DFT results

According to r2SCAN, CaLa2GeN in P4/mmm has a mean interband ε2 from 800 to 2500 nm of 9.5.

According to r2SCAN, La2IrPd3Sb4 in P-4m2, No. 115 has a mean interband ε2 from 800 to 2500 nm of 33.

At the r2SCAN level, Y2Ir2Ga3 in C2/m, No. 12 shows a mean interband ε2 from 800 to 2500 nm of 29.

At the r2SCAN level, Rh5Ga2P in Pbam, No. 55 shows a mean interband ε2 from 800 to 2500 nm of 40.

According to r2SCAN, Ca2Mg3Zn3Ge3 in P-62m, No. 189 has a mean interband ε2 from 800 to 2500 nm of 15.

At the r2SCAN+rVV10 level, CaLa5Se6 in C2/m, No. 12 shows a mean interband ε2 from 800 to 2500 nm of 6.9.

According to r2SCAN, La2RhPtP2 in P-6m2 has a mean interband ε2 from 800 to 2500 nm of 27.

According to r2SCAN, Rh2TiAl in I4/mmm, No. 139 has a mean interband ε2 from 800 to 2500 nm of 16.